Within PET-MAD-S 1.6 (machine-learned potential), WC (Fm-3m, No. 225) is found to have a formation energy per atom of 0.27 eV/atom. When WC (hexagonal, P-6m2) is measured, the formation enthalpy is -9.1 kcal/mol, or -0.197 eV/atom.

Within RPA@PBEsol, VIrCoGe (P4mm) (remark: doubtful: it includes the strain energy of another functional's geometry) is found to have a formation energy per atom of -0.12 eV/atom.

PbSnSSe (Pmm2, No. 25) was studied in r2SCAN+rVV10, where its formation energy per atom equals -0.59 eV/atom.

Within SCAN, SnWS2Se2 (P-3m1) (remark: doubtful: it includes the strain energy of another functional's geometry) is found to have a formation energy per atom of -0.29 eV/atom.